Ga-doped wurtzite Zn0.67Mg0.33O with Ga on 12.5% of cation sites and charge-compensating vacancies on 6.25% of cation sites, stress-free, one quasi-random Zn23Mg16Ga6O48 cell / LDA (remark: the same calculation in r2SCAN+rVV10 missed its lab check) / high-frequency dielectric constant perpendicular to the c axis 3.82 / ε∞,∥ 3.89
Y-substituted wurtzite Al0.75Sc0.25N (16.7% cation-site substitution), (0001) film at -1% biaxial strain, one quasi-random Al28Sc12Y8N48 cell / r²SCAN (remark: the same calculation in r2SCAN+rVV10 missed its lab check) / high-frequency dielectric constant perpendicular to the c axis 5.21 / ε∞,∥ 5.38
Be-substituted wurtzite ZnO (16.7% cation-site substitution), stress-free, one quasi-random Zn40Be8O48 cell / r²SCAN (remark: the same calculation in r2SCAN+rVV10 missed its lab check) / high-frequency dielectric constant perpendicular to the c axis 3.97 / ε∞,∥ 4.06
wurtzite AlN with Ca on 8.33% of the cation sites and Zr on 8.33% of the cation sites, (0001) film at +3% biaxial strain, one quasi-random Al40Ca4Zr4N48 cell / r2SCAN+rVV10 (remark: this method missed its lab check) / high-frequency dielectric constant perpendicular to the c axis 4.75 / ε∞,∥ 4.96
Ga-substituted wurtzite AlN (83.3% cation-site substitution), stress-free, one quasi-random Ga40Al8N48 cell / GGA-PBEsol (remark: the same calculation in r2SCAN+rVV10 missed its lab check) / high-frequency dielectric constant perpendicular to the c axis 5.57 / ε∞,∥ 5.76
wurtzite AlN co-doped with Mg (4.17% of cation sites) and Ta (2.08% of cation sites), stress-free, one quasi-random Al45Mg2TaN48 cell / LDA (remark: the same calculation in r2SCAN+rVV10 missed its lab check) / high-frequency dielectric constant perpendicular to the c axis 4.57 / ε∞,∥ 4.83
wurtzite AlN co-doped with Mg (16.7% of cation sites) and Si (16.7% of cation sites), (0001) film at -1% biaxial strain, one quasi-random Al32Mg8Si8N48 cell / GGA-PBEsol (remark: the same calculation in r2SCAN+rVV10 missed its lab check) / high-frequency dielectric constant perpendicular to the c axis 4.58 / ε∞,∥ 4.83
wurtzite GaN with Mg on 2.08% of the cation sites and O on 2.08% of the anion sites, stress-free, one quasi-random Ga47MgN47O cell / r2SCAN+rVV10 (remark: this method missed its lab check) / high-frequency dielectric constant perpendicular to the c axis 5.34 / ε∞,∥ 5.49
wurtzite AlN co-doped with Ca (8.33% of cation sites) and Hf (8.33% of cation sites), stress-free, one quasi-random Al40Ca4Hf4N48 cell / r2SCAN+rVV10 (remark: this method missed its lab check) / high-frequency dielectric constant perpendicular to the c axis 4.60 / ε∞,∥ 4.83
wurtzite GaN with Y on 33.3% of the cation sites, (0001) film at 0% biaxial strain, one quasi-random Ga32Y16N48 cell / LDA (remark: the same calculation in r2SCAN+rVV10 missed its lab check) / high-frequency dielectric constant perpendicular to the c axis 6.48 / ε∞,∥ 6.52
wurtzite AlN with Zn on 33.3% of the cation sites and V on 16.7% of the cation sites, stress-free, one quasi-random Al24Zn16V8N48 cell / HSE06 (remark: the same calculation in r2SCAN+rVV10 missed its lab check) / high-frequency dielectric constant perpendicular to the c axis 5.76 / ε∞,∥ 6.09
wurtzite Al0.75Sc0.25N with Ga on 16.7% of the cation sites, (0001) film at -3% biaxial strain, one quasi-random Al28Sc12Ga8N48 cell / GGA-PBEsol (remark: the same calculation in r2SCAN+rVV10 missed its lab check) / high-frequency dielectric constant perpendicular to the c axis 5.37 / ε∞,∥ 5.61
Lu-substituted wurtzite GaN (50% cation-site substitution), stress-free, one quasi-random Ga24Lu24N48 cell / r²SCAN (remark: the same calculation in r2SCAN+rVV10 missed its lab check) / high-frequency dielectric constant perpendicular to the c axis 5.85 / ε∞,∥ 6.07
wurtzite AlN with Sc on 50% of the cation sites, (0001) film at -3% biaxial strain, one quasi-random Al24Sc24N48 cell / r²SCAN (remark: the same calculation in r2SCAN+rVV10 missed its lab check) / high-frequency dielectric constant perpendicular to the c axis 5.25 / ε∞,∥ 5.49
wurtzite ZnO with Mg on 33.3% of the cation sites, (0001) film at -1% biaxial strain, one quasi-random Zn32Mg16O48 cell / GGA-PBEsol (remark: the same calculation in r2SCAN+rVV10 missed its lab check) / high-frequency dielectric constant perpendicular to the c axis 4.08 / ε∞,∥ 4.19
wurtzite GaN co-doped with Mg (8.33% of cation sites) and Hf (8.33% of cation sites), (0001) film at 0% biaxial strain, one quasi-random Ga40Mg4Hf4N48 cell / r²SCAN (remark: the same calculation in r2SCAN+rVV10 missed its lab check) / high-frequency dielectric constant perpendicular to the c axis 5.49 / ε∞,∥ 5.67